monoclinic CoPt₈W₂ (space group C2/m)
functional: r2SCAN
heat of formation: -0.20 eV atom⁻¹

orthorhombic Mn₃Se₈Ta₂ (space group Pbam)
functional: r2SCAN
first-neighbor distance r(Mn–Se): 2.41 Å
first-neighbor distance r(Ta–Se): 2.60 Å

tetragonal AlCu₂SiY (space group I4mm)
functional: r2SCAN
unscreened Drude ħω_p: 5.87 eV
minimum unscreened plasma energy over polarizations: 5.43 eV
lowest plasmon energy: 14.89 eV
Q_LSP (−ε′/ε″) at 633 nm: 0.06
solar absorptance at zero transmittance: 42 %
daylight transmittance of a 10 nm film: 34 %

rhombohedral Ag₂BaGa (space group R3̄m)
functional: r2SCAN
CIELAB lightness L*: 83
color coordinate a*: -7
CIELAB b* (+ yellow, − blue): 24
CIE 1976 a,b chroma: 25

CaCo4Si6 (space group I-42m)
functional: r2SCAN
real part ε1 of the complex permittivity for 633 nm light: 18
optical dielectric constant (imaginary part, 633 nm): 15

CaRuBO5 (space group C2/c)
functional: r2SCAN
absolute value of the nuclear quadrupole coupling constant of ruthenium: 104 MHz
highest NQR transition frequency for Ru: 30.6 MHz
zz component of the B electric-field-gradient tensor in its principal axis system: 0.171 ×10²¹ V/m²
asymmetry parameter of the electric field gradient at B: 0.62
absolute value of the nuclear quadrupole coupling constant of boron: 0.168 MHz
highest NQR transition frequency for B: 0.089 MHz

PtAg3Au4 (space group Immm)
functional: r2SCAN
interband contribution to ε2 at 3 eV: 6.3
interband contribution to ε2 at 5 eV: 4.7

orthorhombic Cu₅Sc₆Si (space group Cmmm)
functional: r2SCAN
N(EF): 0.58 per eV per atom

MgTiPd4Zn2 (space group P4/mmm)
functional: r2SCAN
interband contribution to ε2 at 0.5 eV: 48
interband contribution to ε2 at 0.75 eV: 31
interband contribution to ε2 at 1 eV: 23
interband contribution to ε2 at 1.25 eV: 18
interband contribution to ε2 at 1.5 eV: 18
interband contribution to ε2 at 2 eV: 22

orthorhombic Cu₃La₂Pd₄ (space group Cmce)
functional: r2SCAN
CIELAB lightness L*: 78
color coordinate a*: 2
CIELAB b* (+ yellow, − blue): 2
CIE 1976 a,b chroma: 3

MnRhPtGa (space group Pmmm)
functional: r2SCAN
reflectance dip wavelength: 480 nm
reflectance at the dip: 45 %

tetragonal Ru₂ScTa (space group P4/mmm)
functional: r2SCAN
heat of formation: -0.68 eV atom⁻¹